Calculated properties

HSE06 predicts that SnSeO5 (C2/c) (remark: doubtful) has a m_h* (harmonic average over directions) of 3.248 mₑ. PBEsol gives Ga2Al3PAs4 (R3m) a m_h* (harmonic average over directions) of 0.187 mₑ. LDA predicts that Ge₃ZnO₄ (#6) has a m_h* (harmonic average over directions) of 0.706 mₑ. r2SCAN gives BeCd₂Hg₂S₅ (#1) a m_h* (harmonic average over directions) of 0.372 mₑ and a mixing energy relative to BeCd₄S₅ and BeHg₄S₅ in the I-4 structure of 0.238 meV/atom.